First-principles data

The (012) surface of C7H6NNaO3S2 (space group P212121) (ending in O (out of NaHOS) over H, H, H, NaHS (out of NaHOS) and HO, from the bulk band edges) was studied in r²SCAN+rVV10, where its ionization potential equals 6.1 eV.

Within r²SCAN+rVV10, the (011) surface of Pr4N2Te3 (space group Pnma) (ending in Te over Pr, from the bulk band edges) (remark: 4f levels left out) is found to have an ionization potential of 4.7 eV.